Calculated properties

At the PBEsol on HSE06 geometries level, Lu incorporated on the Hf sublattice neighboring F incorporated on the O sublattice in monoclinic hafnium dioxide in P2₁/c, no. 14 (charge +1, spin 1/2, on the O site with 3 Hf at a mean 2.08 Å, about C1 symmetry, nucleus: Lu with 6 O at 2.14 to 2.38 Å and 1 F at 2.22 Å, part of the defect, 2.38 Å from the atom with the most spin) shows an integrated spin magnetization in the atom's Voronoi volume of 0.010 electrons.